{"formula": "orthorhombic Cu3I2Cl", "sg": "Pnma", "xc": "r²SCAN+rVV10", "volume [Å³/atom]": 23.4}